Relaxed structures from a DFT study of Ni on In's site at the In core of the 30° Shockley partial in InP (F-43m)

They can include metastable forms and reference structures, such as a clean host or a free molecule. Learned potentials proposed many of the starting structures, and made any amorphous part.

The defect in the dipole's cell (In287NiP288, charge +1, net moment 2 μB), relaxed in r2SCAN:
576
Lattice="22.3452 -20.4671 0.9988 21.172 20.4671 -0.9253 0 0 16.707" pbc="T T T"
P 13.006 9.79 -0.406
In 27.55 7.224 -0.254
P 27.515 9.777 -0.258
In 15.433 10.636 -0.278
In 29.914 10.631 -0.341
P 15.462 13.201 -0.257
P 17.894 6.391 -0.227
P 25.146 6.374 -0.192
In 20.313 7.23 -0.191
P 20.284 9.785 -0.21
In 22.697 10.63 -0.206
P 22.698 13.186 -0.169
In 17.888 14.048 -0.178
In 25.105 14.035 -0.203
P 22.816 2.968 -0.102
In 25.219 3.82 -0.128
P 17.954 16.608 -0.085
P 25.129 16.59 -0.121
In 20.381 17.47 -0.064
In 15.862 0.442 0.036
In 22.96 0.416 0.038
P 13.524 -0.481 0.139
In 20.71 -2.981 0.174
In 28.019 -2.973 0.248
In 13.551 -3.036 0.292
P 30.529 -7.227 0.393
P 32.965 -3.739 0.371
In 11.178 -6.569 0.481
In 32.944 -6.322 0.487
P 11.228 -4.054 0.492
P 8.741 -7.293 0.618
In 6.347 -3.009 0.734
In 35.387 -2.887 0.808
P 6.389 -0.446 0.868
In 4.054 0.467 0.987
P 42.932 -0.437 1.098
P 35.465 -0.318 1.206
In 40.535 0.427 1.167
P 4.406 3.002 1.24
Ni 33.462 0.681 1.294
In 6.859 3.831 1.301
P 6.922 6.388 1.419
In 35.912 3.88 1.472
P 35.962 6.426 1.539
P 9.974 -0.639 1.628
In 9.36 7.204 1.617
P 11.893 2.92 1.717
P 33.576 2.882 1.686
In 31.159 7.268 1.707
P 31.139 9.814 1.732
In 11.796 10.67 1.664
In 14.303 3.826 1.845
P 14.245 6.384 1.764
P 28.765 6.396 1.831
P 16.652 9.791 1.82
In 26.311 10.628 1.837
In 28.813 3.842 1.874
P 21.525 6.379 1.905
In 16.668 7.232 1.851
In 23.935 7.225 1.894
P 23.904 9.781 1.881
In 19.074 10.634 1.877
P 19.091 13.193 1.91
P 26.306 13.183 1.871
In 21.506 14.045 1.929
P 19.185 2.977 1.956
P 26.428 2.968 1.966
In 21.597 3.824 1.973
P 21.564 16.603 2.018
In 23.976 17.468 1.993
P 24.206 -0.438 2.124
P 31.638 -0.308 2.129
In 12.244 0.409 2.142
In 19.354 0.428 2.138
In 26.609 0.416 2.094
In 21.939 -16.615 2.241
P 16.953 -0.426 2.186
P 19.53 -17.481 2.285
P 22.009 -14.056 2.329
In 24.426 -13.204 2.337
In 22 -6.39 2.339
P 21.94 -3.834 2.266
In 17.106 -2.98 2.299
In 24.354 -2.991 2.276
In 17.2 -13.199 2.384
P 17.201 -10.644 2.419
P 24.454 -10.642 2.37
In 19.611 -9.793 2.371
In 26.876 -9.793 2.417
P 19.588 -7.237 2.356
P 26.879 -7.227 2.388
In 14.755 -6.405 2.444
P 14.712 -3.848 2.406
P 29.286 -3.794 2.364
In 31.708 -2.882 2.409
In 29.304 -6.368 2.462
In 9.963 -3.104 2.474
P 31.728 -10.686 2.562
In 12.378 -9.82 2.56
P 12.36 -7.272 2.605
P 34.16 -7.218 2.599
In 7.535 -6.441 2.712
In 36.588 -6.378 2.809
P 7.56 -3.889 2.772
In 7.821 0.428 2.799
P 36.632 -3.805 2.883
In 39.081 -2.987 2.998
P 2.964 -0.439 3.094
In 0.576 0.436 3.15
P 39.24 -0.426 3.209
In 36.842 0.472 3.237
P 8.135 2.927 3.374
P 37.094 3.011 3.546
In 34.775 7.258 3.647
In 10.594 3.723 3.744
In 32.376 3.874 3.716
P 10.585 6.308 3.727
P 32.371 6.42 3.773
In 13.002 7.213 3.834
P 13.006 9.788 3.772
In 29.928 10.652 3.826
In 27.551 7.241 3.918
P 27.525 9.794 3.917
In 15.428 10.647 3.894
P 15.447 13.217 3.91
P 15.528 2.971 3.971
P 30.009 2.997 3.974
In 17.955 3.819 4.029
In 25.215 3.827 4.042
P 17.888 6.377 3.952
P 25.15 6.381 3.981
In 20.308 7.224 3.988
P 20.286 9.783 3.966
In 22.7 10.634 3.973
P 22.714 13.193 4.006
In 17.877 14.049 3.994
In 25.124 14.051 3.973
In 30.186 0.453 4.096
P 22.817 2.971 4.069
P 17.934 16.61 4.084
P 25.189 16.613 4.053
In 20.359 17.467 4.11
P 20.592 -0.436 4.211
P 27.811 -0.444 4.208
In 15.665 0.426 4.237
In 22.986 0.42 4.196
P 23.129 -17.474 4.327
In 25.551 -16.612 4.334
In 20.725 -2.988 4.348
In 18.332 -16.611 4.378
P 25.628 -14.055 4.43
In 20.801 -13.2 4.422
P 23.217 -7.236 4.435
In 18.38 -6.395 4.446
P 18.323 -3.84 4.379
P 25.584 -3.837 4.383
In 28.006 -2.995 4.423
P 13.225 -0.436 4.367
P 18.39 -14.054 4.464
In 28.053 -13.211 4.498
P 20.817 -10.642 4.458
P 28.09 -10.648 4.517
In 16.001 -9.804 4.518
In 23.233 -9.795 4.454
P 15.977 -7.252 4.514
In 25.637 -6.396 4.463
In 13.478 -2.987 4.473
P 13.601 -10.667 4.613
In 30.517 -9.803 4.63
P 30.529 -7.227 4.573
P 32.974 -3.751 4.559
In 11.116 -6.361 4.666
In 32.949 -6.34 4.665
P 11.06 -3.77 4.684
P 8.736 -7.263 4.792
In 6.434 -3.002 4.902
In 35.42 -2.995 4.994
P 6.732 -0.442 4.993
In 4.287 0.426 5.129
P 42.842 -0.437 5.266
In 40.447 0.436 5.32
P 35.714 -0.441 5.377
P 4.444 2.98 5.405
In 6.883 3.814 5.459
P 6.932 6.377 5.581
In 35.977 3.916 5.666
P 35.973 6.455 5.735
In 33.537 0.665 5.813
In 9.364 7.202 5.785
In 11.795 10.666 5.842
P 11.843 2.886 5.925
P 33.553 3.15 5.868
P 14.231 6.361 5.946
In 31.152 7.262 5.869
P 31.137 9.81 5.895
In 14.276 3.795 6.034
P 28.757 6.399 6.003
In 16.657 7.221 6.025
P 16.646 9.785 5.99
In 26.309 10.622 6.014
P 19.193 2.976 6.13
P 26.413 2.969 6.138
In 21.604 3.822 6.149
In 28.794 3.85 6.055
P 21.527 6.377 6.081
In 23.938 7.222 6.071
P 23.903 9.777 6.058
In 19.07 10.631 6.05
P 19.09 13.192 6.078
P 26.299 13.175 6.054
In 21.507 14.046 6.098
In 23.98 17.477 6.149
P 21.567 16.605 6.178
P 16.974 -0.436 6.283
P 24.172 -0.444 6.303
P 31.363 -0.444 6.262
In 19.37 0.426 6.273
In 26.563 0.418 6.272
In 21.921 -16.615 6.417
P 19.506 -17.479 6.458
P 21.997 -14.057 6.505
In 24.414 -13.201 6.515
P 24.444 -10.644 6.546
P 19.585 -7.234 6.54
In 21.998 -6.392 6.52
P 14.713 -3.858 6.532
P 21.933 -3.837 6.45
P 29.251 -3.83 6.548
In 17.105 -2.988 6.454
In 24.346 -2.995 6.456
In 17.21 -13.182 6.567
P 17.204 -10.632 6.606
In 19.614 -9.789 6.552
In 26.867 -9.804 6.597
P 26.863 -7.242 6.565
In 14.76 -6.413 6.6
In 29.286 -6.397 6.645
In 31.683 -2.992 6.612
In 12.107 0.402 6.564
P 31.728 -10.689 6.736
In 12.376 -9.829 6.693
P 12.362 -7.281 6.692
P 34.16 -7.224 6.782
In 7.529 -6.456 6.901
In 9.928 -3.104 6.914
In 36.591 -6.396 7.002
P 7.529 -3.908 6.993
P 36.636 -3.828 7.099
In 39.083 -3 7.184
P 2.985 -0.426 7.177
In 7.68 0.443 7.226
In 0.585 0.436 7.255
P 39.272 -0.442 7.416
In 36.896 0.463 7.543
P 8.09 2.962 7.577
P 9.933 -0.63 7.739
P 37.094 3.011 7.747
In 34.766 7.294 7.84
In 10.561 3.742 7.941
P 10.575 6.321 7.907
P 13.005 9.787 7.95
In 32.33 3.939 7.99
P 32.353 6.475 7.96
In 12.997 7.214 8.012
In 29.917 10.626 7.999
P 15.559 2.976 8.145
P 29.983 3.001 8.146
P 17.895 6.391 8.126
In 27.549 7.224 8.105
P 20.283 9.785 8.143
P 27.516 9.776 8.095
In 15.432 10.635 8.072
In 22.698 10.629 8.15
P 15.462 13.2 8.09
In 17.972 3.838 8.202
In 25.216 3.818 8.231
P 25.146 6.372 8.161
In 20.315 7.229 8.164
P 22.697 13.186 8.184
In 17.888 14.043 8.17
In 25.104 14.035 8.151
P 25.127 16.59 8.232
In 30.113 0.461 8.312
P 22.814 2.966 8.251
P 17.958 16.603 8.258
In 20.383 17.47 8.284
P 27.75 -0.45 8.373
P 20.549 -0.431 8.396
In 15.866 0.442 8.391
In 22.956 0.413 8.383
P 23.133 -17.477 8.489
In 25.558 -16.618 8.492
In 20.708 -2.983 8.525
P 13.526 -0.481 8.494
In 18.332 -16.613 8.565
P 18.391 -14.056 8.644
P 25.629 -14.061 8.595
In 20.801 -13.204 8.603
P 20.817 -10.647 8.636
In 23.231 -9.801 8.634
P 23.213 -7.243 8.613
In 18.367 -6.387 8.626
In 25.631 -6.403 8.642
P 18.3 -3.83 8.559
P 25.572 -3.846 8.56
In 13.552 -3.036 8.645
In 27.988 -2.996 8.608
In 28.059 -13.228 8.666
P 28.089 -10.662 8.691
In 15.989 -9.789 8.7
P 15.959 -7.234 8.696
P 13.577 -10.622 8.794
In 30.516 -9.814 8.807
P 30.526 -7.239 8.752
In 11.179 -6.57 8.833
In 32.948 -6.346 8.849
P 11.229 -4.054 8.844
P 32.978 -3.762 8.752
P 8.743 -7.297 8.965
In 6.346 -3.011 9.088
In 35.419 -2.93 9.189
P 6.386 -0.447 9.22
In 4.05 0.465 9.337
P 42.935 -0.437 9.432
In 40.54 0.428 9.489
P 35.592 -0.386 9.576
P 4.404 2.999 9.592
In 6.857 3.829 9.655
P 6.92 6.385 9.773
In 35.922 3.897 9.861
P 35.972 6.443 9.904
P 9.974 -0.64 9.983
P 33.52 3.125 10.042
In 9.359 7.2 9.971
In 11.794 10.663 10.021
P 11.893 2.919 10.071
P 14.245 6.383 10.118
In 31.143 7.294 10.064
P 31.134 9.835 10.082
In 14.304 3.825 10.199
P 28.763 6.388 10.188
In 16.668 7.232 10.204
P 16.651 9.792 10.173
P 23.906 9.779 10.235
In 19.073 10.635 10.23
In 26.314 10.626 10.193
P 26.306 13.182 10.224
P 19.19 2.977 10.312
P 26.427 2.967 10.325
In 21.603 3.821 10.332
In 28.818 3.832 10.269
P 21.528 6.377 10.26
In 23.94 7.222 10.252
P 19.088 13.194 10.263
In 21.504 14.046 10.281
In 23.973 17.468 10.346
P 31.261 -0.458 10.381
P 21.56 16.605 10.37
P 16.96 -0.424 10.541
P 24.173 -0.445 10.482
In 12.245 0.408 10.496
In 19.364 0.428 10.495
In 26.565 0.414 10.464
P 19.523 -17.483 10.633
In 21.933 -16.62 10.591
P 21.929 -3.838 10.62
In 24.341 -2.997 10.633
P 22.003 -14.063 10.681
In 17.204 -13.187 10.744
In 24.421 -13.214 10.69
P 24.443 -10.655 10.724
In 19.612 -9.791 10.726
P 26.854 -7.254 10.742
P 19.585 -7.237 10.71
In 21.996 -6.393 10.694
P 29.228 -3.848 10.723
In 17.108 -2.978 10.653
In 33.504 0.662 10.697
P 17.203 -10.635 10.774
In 26.864 -9.813 10.771
In 14.757 -6.401 10.798
In 29.275 -6.407 10.82
P 14.714 -3.845 10.76
In 9.963 -3.106 10.827
In 31.643 -2.964 10.768
P 31.726 -10.691 10.917
In 12.378 -9.815 10.917
P 12.361 -7.266 10.959
P 34.163 -7.227 10.962
In 7.538 -6.447 11.064
P 7.56 -3.893 11.124
In 36.596 -6.402 11.171
In 7.818 0.426 11.152
P 36.656 -3.84 11.255
In 39.103 -3.009 11.355
P 2.959 -0.439 11.444
In 0.568 0.435 11.498
P 39.357 -0.458 11.564
In 36.971 0.383 11.654
P 8.133 2.926 11.728
P 37.097 2.962 11.903
In 34.779 7.274 12.013
In 10.592 3.722 12.098
P 10.584 6.306 12.082
P 32.351 6.512 12.148
P 13.005 9.785 12.129
In 32.383 3.987 12.169
In 13.001 7.211 12.189
In 29.93 10.65 12.189
P 15.53 2.971 12.325
P 30.043 2.967 12.333
P 17.889 6.378 12.305
P 25.157 6.377 12.34
In 20.309 7.225 12.341
In 27.559 7.236 12.282
P 20.286 9.784 12.32
P 27.527 9.791 12.273
In 15.429 10.64 12.253
In 22.701 10.634 12.325
P 15.451 13.206 12.275
In 25.124 14.051 12.327
P 22.825 2.97 12.43
In 17.956 3.82 12.383
In 25.226 3.821 12.411
P 22.713 13.194 12.36
In 17.878 14.042 12.355
P 25.187 16.614 12.407
In 30.131 0.392 12.519
P 17.939 16.601 12.451
In 20.361 17.465 12.469
P 27.746 -0.455 12.58
P 20.601 -0.433 12.575
In 15.668 0.426 12.591
In 22.999 0.42 12.574
P 23.125 -17.476 12.677
In 18.318 -16.624 12.733
In 25.548 -16.615 12.687
P 18.325 -3.837 12.735
P 25.565 -3.849 12.739
In 20.727 -2.986 12.706
P 13.227 -0.435 12.721
P 18.391 -14.063 12.817
P 25.627 -14.058 12.783
In 20.8 -13.207 12.776
P 20.814 -10.648 12.812
In 23.229 -9.801 12.809
P 23.209 -7.243 12.79
In 18.383 -6.391 12.802
In 25.627 -6.405 12.819
In 13.479 -2.986 12.827
In 27.982 -3 12.786
In 28.052 -13.213 12.853
P 28.09 -10.651 12.871
In 16.006 -9.795 12.875
P 15.98 -7.244 12.869
P 30.532 -7.229 12.925
P 32.987 -3.734 12.904
P 13.606 -10.653 12.97
In 30.518 -9.803 12.985
In 11.116 -6.359 13.021
In 32.949 -6.32 13.017
P 11.06 -3.768 13.038
P 8.737 -7.264 13.148
In 6.433 -3.005 13.255
P 6.727 -0.443 13.346
In 35.455 -2.974 13.354
In 4.28 0.425 13.483
In 33.605 0.651 13.505
P 42.867 -0.442 13.632
In 40.479 0.431 13.705
P 35.851 -0.475 13.792
P 4.441 2.98 13.759
In 6.881 3.814 13.813
P 6.932 6.377 13.937
In 35.959 3.896 14.014
P 35.985 6.444 14.084
In 9.363 7.203 14.14
P 33.574 3.103 14.222
In 11.793 10.674 14.195
P 11.842 2.886 14.278
P 14.231 6.36 14.3
In 31.151 7.277 14.266
P 16.647 9.782 14.348
P 31.136 9.822 14.269
In 14.275 3.795 14.387
In 28.833 3.829 14.407
P 21.528 6.378 14.434
P 28.765 6.386 14.364
In 16.657 7.22 14.38
In 23.939 7.222 14.424
P 23.903 9.778 14.411
In 19.07 10.63 14.405
In 26.31 10.622 14.368
P 19.091 13.19 14.438
P 26.299 13.176 14.407
P 19.194 2.977 14.485
P 26.438 2.968 14.504
In 21.604 3.823 14.504
In 21.507 14.045 14.453
P 21.568 16.605 14.538
In 23.979 17.477 14.505
P 16.976 -0.435 14.639
P 31.496 -0.373 14.592
In 19.371 0.427 14.631
P 24.201 -0.437 14.686
In 26.604 0.419 14.681
P 19.51 -17.48 14.811
In 21.922 -16.615 14.771
P 21.937 -3.833 14.808
In 17.106 -2.987 14.81
In 24.35 -2.99 14.816
P 22 -14.058 14.859
In 17.213 -13.184 14.918
In 24.415 -13.2 14.869
P 24.447 -10.642 14.9
In 19.617 -9.787 14.906
P 19.588 -7.232 14.895
P 26.868 -7.237 14.917
In 22.001 -6.389 14.876
P 14.714 -3.856 14.887
P 29.263 -3.817 14.89
In 31.682 -2.908 14.929
In 12.106 0.402 14.916
P 17.209 -10.631 14.959
In 12.377 -9.823 15.05
In 26.869 -9.798 14.95
P 12.362 -7.276 15.048
In 14.761 -6.41 14.956
In 29.291 -6.381 14.991
P 31.728 -10.687 15.091
P 34.158 -7.216 15.134
In 7.53 -6.456 15.257
P 7.529 -3.909 15.347
In 9.928 -3.104 15.267
In 36.59 -6.396 15.364
P 36.64 -3.834 15.466
In 39.083 -2.995 15.545
P 2.988 -0.426 15.539
In 0.589 0.436 15.626
In 7.678 0.443 15.579
P 39.302 -0.443 15.801
In 36.912 0.444 15.925
P 8.09 2.963 15.93
P 9.932 -0.63 16.092
P 37.112 2.999 16.09
In 34.768 7.291 16.178
In 10.561 3.743 16.294
P 10.575 6.322 16.26
P 32.375 6.428 16.328
In 32.412 3.872 16.355
In 12.997 7.216 16.364
P 15.557 2.976 16.497
P 30.03 3.001 16.506
In 17.969 3.839 16.554
In 30.316 0.464 16.708
P 23.134 -17.475 16.846
In 25.559 -16.616 16.847
P 20.553 -0.429 16.755
P 27.896 -0.42 16.759
In 18.338 -16.614 16.92
P 25.631 -14.058 16.949
P 18.302 -3.829 16.914
P 25.598 -3.827 16.915
P 18.398 -14.056 16.996
In 20.806 -13.2 16.957
In 28.06 -13.223 17.02
P 28.092 -10.655 17.045
P 20.824 -10.642 16.99
In 23.238 -9.792 16.988
P 23.226 -7.233 16.967
In 18.369 -6.386 16.98
In 25.645 -6.387 16.995
P 13.579 -10.625 17.146
In 15.99 -9.791 17.051
P 15.96 -7.235 17.05
In 30.517 -9.804 17.16
